| crystal | space group | functional | result |
|---|---|---|---|
| AgBi2RuO8 | Cmmm, no. 65 | r2SCAN meta-GGA | density of states at the Fermi level 0.15 per eV per atom |
| Sc2RhAl | P4/mmm, no. 123 | r2SCAN meta-GGA | zz component of the Sc electric-field-gradient tensor in its principal axis system 1.96 ×10²¹ V/m²; EFG asymmetry parameter η at the Sc site 0.88; size of the Sc NMR quadrupolar coupling C_Q 10.4 MHz; frequency of the uppermost Sc NQR line 2.05 MHz; zz component of the Rh electric-field-gradient tensor in its principal axis system 3.73 ×10²¹ V/m²; EFG asymmetry parameter η at the Rh site 0.00 |
| Nb3Au | Pm-3n | r2SCAN meta-GGA | Curie temperature (Tc) 31 K; T_MFA 34 K; Curie–Weiss temperature 34 K; width of the magnon spectrum 115 meV |
| ZrAgZn10 | Pmmm | r2SCAN meta-GGA | interband imaginary permittivity ε″ at 3 eV 24; interband imaginary permittivity ε″ at 5 eV 5.6 |
| Mg4Ir2InGe | P-6m2, no. 187 | r2SCAN meta-GGA | reflectance at a wavelength of 450 nm 43 %; reflectance at a wavelength of 550 nm 50 %; reflectance at a wavelength of 633 nm 57 %; reflectance at a wavelength of 650 nm 56 % |
| Hf2PdZn3 | P6/mmm | r2SCAN meta-GGA | interband imaginary permittivity ε″ at 3 eV 11; interband imaginary permittivity ε″ at 5 eV 9.6 |
| ZrNiAg | P4/nmm | r2SCAN meta-GGA | worst-axis ρ_0λ 24.2 ×10⁻¹⁶ Ω m² |
| La2RuSi2 | C2/m | r2SCAN meta-GGA | electron occupation of the 3p subshell per silicon atom 2.7; occupied Si 3p band centre relative to E_F -2.56 eV |
| Sc3NiRu2In3 | P-62m, no. 189 | r2SCAN meta-GGA | intraband plasma frequency 3.42 eV; √⟨v_F²⟩ 3.19 ×10⁵ m/s; ρ_0 × λ 15.4 ×10⁻¹⁶ Ω m²; plasma frequency along the direction where it is lowest 2.93 eV; max. plasma freq. 4.24 eV; resistivity × MFP along the best axis 11.4 ×10⁻¹⁶ Ω m² |
| Tl2MgMnCl6 | P2_1/c, no. 14 | r2SCAN+U+rVV10 | total magnetic moment per atom 0.00 μB/atom |
| ZrV3O9 | Cc | HSE06 hybrid DFT | computed energy band gap 1.76 eV |
| Sr2Pd2Ag | Immm, no. 71 | r2SCAN meta-GGA | average QTAIM charge of Sr 1.32 e; average QTAIM charge of Pd -1.03 e; average QTAIM charge of Ag -0.59 e |
| WMo3S8 | P-6m2 | r2SCAN+rVV10 shifted to the HSE06 gap | computed offset of the absorption onset above the band gap 0.68 eV; threshold energy for direct absorption of 10 per micrometer 2.22 eV; absorption coefficient at 589 nm from direct transitions 2.7 per μm; maximum theoretical PV efficiency for a 0.5-micrometer-thick absorber (direct absorption only) 13.7 % |
| LaCuAuSn2 | P4/nmm, no. 129 | r2SCAN meta-GGA | interband imaginary permittivity ε″ at 0.5 eV 79; interband imaginary permittivity ε″ at 0.75 eV 39; interband imaginary permittivity ε″ at 1 eV 25; interband imaginary permittivity ε″ at 1.25 eV 22; interband imaginary permittivity ε″ at 1.5 eV 21; interband imaginary permittivity ε″ at 2 eV 22 |
| ordered AlSeI0.5Cl0.5 | Cm, no. 8 | r2SCAN+rVV10 | ΔE_f -1.12 eV per atom |
| KCmSiSe4 | P2_1, no. 4 | r2SCAN+rVV10 | net magnetic moment 0.00 μB per formula unit |